Computed values

[r2SCAN+U] Nb1 Ni2 O6 Sc1 in R3: formation energy = -2.5 eV per atom
[r2SCAN+rVV10] O6 Ru2 S1 in P-1: formation energy = -1.1 eV per atom
[r2SCAN] N1 Os1 Re3 in P-6m2: formation energy = -0.1 eV per atom
[r2SCAN] Ba6 Si1 in Cmcm: formation energy = -0.2 eV per atom
[r2SCAN] Cu2 Hf2 O5 in P-1: formation energy = -2.6 eV per atom
[HSE06] Ba1 La1 Mo1 O6 Re1 in C2/m: formation energy = -2.4 eV per atom
[r2SCAN] O2 Sc2 Sr1 in Cmmm: formation energy = -2.5 eV per atom
[r2SCAN] Al1 Co1 Na2 O4 in P2/c: formation energy = -2.2 eV per atom
[r2SCAN+rVV10] Ni3RuSb3 in C2/m: formation energy = -0.2 eV per atom
[r2SCAN+rVV10] Nb1 Pd1 S3 in Pm: formation energy = -0.9 eV per atom
[r2SCAN] H15 Hf2 Sc6 in Imm2: formation energy = -0.7 eV per atom
[r2SCAN] Fe1 Ga12 Sc4 in Im-3m: formation energy = -0.5 eV per atom